Simulation summary

Tl₂HgSiS₄ (space group I4̄2m, tetragonal) / r²SCAN / ΔEf: -0.6 eV atom⁻¹
monoclinic cobalt diantimonide (space group P2₁/c, monoclinic) / r²SCAN / ΔEf: -0.1 eV atom⁻¹; vs lab value: formation enthalpy = -13 kcal/mol (single crystal, 298 K)
Li₇CuCl₈ (space group Fm3̄m, cubic) / r²SCAN / ΔEf: -1.9 eV atom⁻¹
In₂SbTe (space group R3m, rhombohedral) / r2SCAN+rVV10 / ΔEf: -0.3 eV atom⁻¹
Mg3Zn3Te4Se2 (space group P-4m2) / HSE06 / ΔEf: -0.9 eV atom⁻¹
ZrTaOs₂ (space group Fm3̄m, cubic) / r2SCAN+rVV10 / ΔEf: -0.4 eV atom⁻¹
MnBe₂P₂ (space group P3̄m1, trigonal) / r2SCANh / ΔEf: -0.5 eV atom⁻¹
CaLaNiTaO₆ (space group P2₁, monoclinic) / r2SCAN+U / ΔEf: -3.1 eV atom⁻¹
Sc6GaN6 (space group P4/nmm) / r²SCAN / ΔEf: -1.9 eV atom⁻¹
PdGeSe (space group P2₁3, cubic) / r²SCAN / ΔEf: -0.4 eV atom⁻¹
KWO₃F (space group P6̄, hexagonal) / r²SCAN / ΔEf: -2.6 eV atom⁻¹
GaAlO₃ (space group R3̄, rhombohedral) / HSE06+D3 / ΔEf: -2.6 eV atom⁻¹
K₂TiO₂(O₂) (space group C2/c, monoclinic) / r²SCAN / ΔEf: -2.3 eV atom⁻¹
YPt2B2C (space group I4/mmm) / r²SCAN / ΔEf: -0.7 eV atom⁻¹
BaIr₂Si₂ (space group I4/mmm, tetragonal) / r²SCAN / ΔEf: -0.9 eV atom⁻¹
La₂MgTe₃Se (space group Pnma, orthorhombic) / HSE06 / ΔEf: -1.7 eV atom⁻¹
Ni₄Ta₂O₉ (space group P3̄c1, trigonal) / HSE06 / ΔEf: -2.2 eV atom⁻¹
Nb2Ag2Hg7Pb5S4 (space group Pm) / r²SCAN / ΔEf: -0.4 eV atom⁻¹
LiCuAl₂S₄ (space group I4̄, tetragonal) / r²SCAN / ΔEf: -1.2 eV atom⁻¹
Na4Sn3GeP4 (space group P3m1) / r2SCAN+rVV10 / ΔEf: -0.4 eV atom⁻¹
LiAlTeSe (space group Pna2₁, orthorhombic) / r2SCAN+rVV10 / ΔEf: -1.0 eV atom⁻¹
Sc3ZrCo2Ga2 (space group Pn-3m) / r²SCAN / ΔEf: -0.5 eV atom⁻¹
MgNi5Ge3 (space group P63/mcm) / r²SCAN / ΔEf: -0.2 eV atom⁻¹
Na₄Al₃Ge₃HO₁₂ (space group P4̄3n, cubic) / r²SCAN / ΔEf: -2.3 eV atom⁻¹
Li₂WSiN₄ (space group I4̄2m, tetragonal) / r2SCAN+rVV10 / ΔEf: -0.9 eV atom⁻¹
Na₃Ga₃SiSe₈ (space group P422, tetragonal) / r2SCAN+rVV10 / ΔEf: -0.9 eV atom⁻¹
GdYSiO₅ (space group P2₁/c, monoclinic) / HSE06 / ΔEf: -3.5 eV atom⁻¹
zinc uranate (ZnUO₄) (space group Pbcn, orthorhombic) / r²SCAN / ΔEf: -2.7 eV atom⁻¹
Mo₁₆Se₃₁ (space group R3m, rhombohedral), no spin / r2SCAN+rVV10 / ΔEf: -0.7 eV atom⁻¹
Ag₁₄Sb₁₂O₃₇ (space group R3, rhombohedral) / r²SCAN / ΔEf: -1.1 eV atom⁻¹
PbCr2Sn3O8(PO4)4 (space group P1) / r2SCAN+rVV10 / ΔEf: -2.0 eV atom⁻¹
ZrTi7N8 (space group Fm-3m) / r²SCAN / ΔEf: -1.9 eV atom⁻¹